Simulation summary

DFT (PBEsol) predicts that P on the S site in HfSSe (P-3m1, No. 164) (with 12.5% phosphorus) (remark: doubtful) has a theoretical largest spacing between adjacent energy levels near the Fermi level of 0.214 eV.

GLLB-SC predicts that InAlN2 (Pmc21) has an effective mass of electrons of 0.22 m_0.

DFT (PBEsol) gives a neutral Zr vacancy in barium zirconium oxide BaZrO3 (I4/mcm, No. 140) (supercell of 30 atoms) (remark: doubtful) a total magnetization of the cell of 3.925 μ_B.

PET-OMat-S (machine-learned potential) predicts that a neutral Mg vacancy in MgZnO2 (R-3m) (28-atom cell, from the pure elements) has a ΔEf of 6.9 eV.